HSE run on Ga vacancy plus 3 H near the interface of Al2O3 on GaN(0001), 3.4 Å deep in GaN, interface 1, Ga-face (0001) GaN/Al2O3 (remark: one site in one model; the defect moves or rebonds away from this site; includes a wider rearrangement of the stack; not checked against measurements) finished: −ΔE for the capture of 3 free H atoms, with q = +2 before and after capture = 11.00 eV, −ΔE for the capture of 3 free H atoms, with q = +1 before and after capture = 13.37 eV, binding energy relative to 3 free H atoms (positive if bound), Fermi level at the VBM of GaN = 9.25 eV, binding energy relative to 3 free H atoms (positive if bound), Fermi level at mid-gap of GaN = 13.22 eV